{"formula": "antiferrodistortive TiSrO3", "case": "cobalt-on-titanium substitution (Co_Ti), charge -2, spin 3/2, about Ci symmetry, nucleus: Co with 6 O at 2.05 Å, part of the defect and with the most spin", "xc": "HSE06", "remark": "transition-metal guests' couplings missed their lab check; some of the distortion may be the host's own; the orbital term is left out, and may be large", "⁵⁹Co Fermi contact coupling constant [MHz]": -170, "axial hyperfine interaction constant b for Co-59 (A∥ = a + 2b) [MHz]": 30.6}
{"formula": "Si2N2O", "sg": "Cmc21", "case": "Co on Si's site, charge -2, spin 3/2, about C1 symmetry, nucleus: Co with 1 O at 1.87 Å and 3 N at 1.95 to 1.96 Å, part of the defect and with the most spin", "xc": "PBEsol on HSE06 geometries", "remark": "transition-metal guests' couplings missed their lab check; the orbital term is left out, and may be large", "⁵⁹Co Fermi contact coupling constant [MHz]": -104, "axial hyperfine interaction constant b for Co-59 (A∥ = a + 2b) [MHz]": 28.4}